Computed values

compound	symmetry	method	result
LaIrSb	P-62m	r²SCAN	ωp 2.03 eV; root-mean-square Fermi velocity 2.17 ×10⁵ m/s; ρλ 31.9 ×10⁻¹⁶ Ω m²; min. plasma freq. 1.72 eV; maximum plasma energy ħω_p 2.54 eV; ρλ along the most favorable axis 21.7 ×10⁻¹⁶ Ω m²
Ti8C3ON4	R-3m	r²SCAN	ωp 5.07 eV; root-mean-square Fermi velocity 5.48 ×10⁵ m/s; ρλ 11.0 ×10⁻¹⁶ Ω m²; min. plasma freq. 4.88 eV; maximum plasma energy ħω_p 5.42 eV; ρλ along the most favorable axis 9.65 ×10⁻¹⁶ Ω m²
Ag2SbTeS4	C2/c	r²SCAN	ωp 2.44 eV; root-mean-square Fermi velocity 3.60 ×10⁵ m/s; ρλ 32.2 ×10⁻¹⁶ Ω m²; min. plasma freq. 2.00 eV; maximum plasma energy ħω_p 2.83 eV; ρλ along the most favorable axis 24.6 ×10⁻¹⁶ Ω m²
Sr3Au4In2Ga2	P-3m1	r²SCAN	ωp 4.69 eV; root-mean-square Fermi velocity 6.53 ×10⁵ m/s; ρλ 16.3 ×10⁻¹⁶ Ω m²; min. plasma freq. 3.83 eV; maximum plasma energy ħω_p 5.07 eV; ρλ along the most favorable axis 14.3 ×10⁻¹⁶ Ω m²
BaSrSi2	Pmc21	r²SCAN	ωp 1.69 eV; root-mean-square Fermi velocity 4.08 ×10⁵ m/s; ρλ 74.7 ×10⁻¹⁶ Ω m²; min. plasma freq. 1.12 eV; maximum plasma energy ħω_p 2.27 eV; ρλ along the most favorable axis 46.7 ×10⁻¹⁶ Ω m²
EuHfRh2	P4/mmm	r²SCAN	ωp 3.56 eV; root-mean-square Fermi velocity 4.24 ×10⁵ m/s; ρλ 19.3 ×10⁻¹⁶ Ω m²; min. plasma freq. 3.42 eV; maximum plasma energy ħω_p 3.63 eV; ρλ along the most favorable axis 19.3 ×10⁻¹⁶ Ω m²
ScZrRhZn	F-43m	r²SCAN	ωp 3.50 eV; root-mean-square Fermi velocity 3.50 ×10⁵ m/s; ρλ 15.5 ×10⁻¹⁶ Ω m²
Ca6IrZn	Amm2	r²SCAN	ωp 2.64 eV; root-mean-square Fermi velocity 3.60 ×10⁵ m/s; ρλ 27.9 ×10⁻¹⁶ Ω m²; min. plasma freq. 2.39 eV; maximum plasma energy ħω_p 2.84 eV; ρλ along the most favorable axis 25.7 ×10⁻¹⁶ Ω m²
Sr2Ga3Ge4	Cmce	r²SCAN	ωp 3.87 eV; root-mean-square Fermi velocity 6.24 ×10⁵ m/s; ρλ 22.3 ×10⁻¹⁶ Ω m²; min. plasma freq. 2.51 eV; maximum plasma energy ħω_p 4.72 eV; ρλ along the most favorable axis 15.8 ×10⁻¹⁶ Ω m²
La4Pd3Ga	Pmm2	r²SCAN	ωp 2.99 eV; root-mean-square Fermi velocity 3.52 ×10⁵ m/s; ρλ 21.1 ×10⁻¹⁶ Ω m²; min. plasma freq. 2.07 eV; maximum plasma energy ħω_p 3.39 eV; ρλ along the most favorable axis 16.9 ×10⁻¹⁶ Ω m²
Sc3NiPd	P21/m	r²SCAN	ωp 2.39 eV; root-mean-square Fermi velocity 2.13 ×10⁵ m/s; ρλ 20.0 ×10⁻¹⁶ Ω m²; min. plasma freq. 1.92 eV; maximum plasma energy ħω_p 2.70 eV; ρλ along the most favorable axis 16.5 ×10⁻¹⁶ Ω m²
Li2CrTiSe4	P2/m	r²SCAN	ωp 1.42 eV; root-mean-square Fermi velocity 2.26 ×10⁵ m/s; ρλ 60.9 ×10⁻¹⁶ Ω m²; min. plasma freq. 0.44 eV; maximum plasma energy ħω_p 1.84 eV; ρλ along the most favorable axis 41.2 ×10⁻¹⁶ Ω m²
CuAgZn	P4/nmm	r²SCAN	ωp 8.47 eV; root-mean-square Fermi velocity 12.4 ×10⁵ m/s; ρλ 8.69 ×10⁻¹⁶ Ω m²; min. plasma freq. 7.56 eV; maximum plasma energy ħω_p 8.89 eV; ρλ along the most favorable axis 7.85 ×10⁻¹⁶ Ω m²
Zr3RhCu2	Cmmm	r²SCAN	ωp 4.19 eV; root-mean-square Fermi velocity 3.57 ×10⁵ m/s; ρλ 11.1 ×10⁻¹⁶ Ω m²; min. plasma freq. 3.33 eV; maximum plasma energy ħω_p 4.64 eV; ρλ along the most favorable axis 9.09 ×10⁻¹⁶ Ω m²
La6Mg23Sb	Fm-3m	r²SCAN	ωp 1.90 eV; root-mean-square Fermi velocity 2.29 ×10⁵ m/s; ρλ 35.7 ×10⁻¹⁶ Ω m²
Y4Mg	R-3m	r²SCAN	ωp 2.57 eV; root-mean-square Fermi velocity 3.22 ×10⁵ m/s; ρλ 25.4 ×10⁻¹⁶ Ω m²; min. plasma freq. 1.37 eV; maximum plasma energy ħω_p 2.99 eV; ρλ along the most favorable axis 19.0 ×10⁻¹⁶ Ω m²
CaLaIr4Si4	P4/mmm	r²SCAN	ωp 4.11 eV; root-mean-square Fermi velocity 6.07 ×10⁵ m/s; ρλ 18.4 ×10⁻¹⁶ Ω m²; min. plasma freq. 3.59 eV; maximum plasma energy ħω_p 5.00 eV; ρλ along the most favorable axis 12.6 ×10⁻¹⁶ Ω m²
Zr3SiN	Cmcm	r²SCAN	ωp 3.24 eV; root-mean-square Fermi velocity 3.95 ×10⁵ m/s; ρλ 19.7 ×10⁻¹⁶ Ω m²; min. plasma freq. 2.18 eV; maximum plasma energy ħω_p 4.37 eV; ρλ along the most favorable axis 11.5 ×10⁻¹⁶ Ω m²
Sr6Au5P	Immm	r²SCAN	ωp 3.06 eV; root-mean-square Fermi velocity 4.53 ×10⁵ m/s; ρλ 25.6 ×10⁻¹⁶ Ω m²; min. plasma freq. 2.40 eV; maximum plasma energy ħω_p 3.67 eV; ρλ along the most favorable axis 19.2 ×10⁻¹⁶ Ω m²
TlCr2Se4	P2/m	r²SCAN+rVV10	ωp 1.94 eV; root-mean-square Fermi velocity 3.39 ×10⁵ m/s; ρλ 45.8 ×10⁻¹⁶ Ω m²; min. plasma freq. 1.28 eV; maximum plasma energy ħω_p 2.46 eV; ρλ along the most favorable axis 28.5 ×10⁻¹⁶ Ω m²
CaRh2Ga2	P4/mbm	r²SCAN	ωp 4.78 eV; root-mean-square Fermi velocity 6.60 ×10⁵ m/s; ρλ 15.0 ×10⁻¹⁶ Ω m²; min. plasma freq. 4.10 eV; maximum plasma energy ħω_p 5.09 eV; ρλ along the most favorable axis 13.6 ×10⁻¹⁶ Ω m²
SrLa2Pd	Cmcm	r²SCAN	ωp 2.16 eV; root-mean-square Fermi velocity 2.61 ×10⁵ m/s; ρλ 30.2 ×10⁻¹⁶ Ω m²; min. plasma freq. 1.82 eV; maximum plasma energy ħω_p 2.50 eV; ρλ along the most favorable axis 23.5 ×10⁻¹⁶ Ω m²
CaPt2B	P6222	r²SCAN	ωp 3.34 eV; root-mean-square Fermi velocity 4.16 ×10⁵ m/s; ρλ 19.1 ×10⁻¹⁶ Ω m²; min. plasma freq. 2.62 eV; maximum plasma energy ħω_p 4.45 eV; ρλ along the most favorable axis 12.0 ×10⁻¹⁶ Ω m²
ZrIn	P4/mmm	r²SCAN	ωp 5.05 eV; root-mean-square Fermi velocity 6.11 ×10⁵ m/s; ρλ 12.2 ×10⁻¹⁶ Ω m²; min. plasma freq. 4.15 eV; maximum plasma energy ħω_p 5.44 eV; ρλ along the most favorable axis 10.7 ×10⁻¹⁶ Ω m²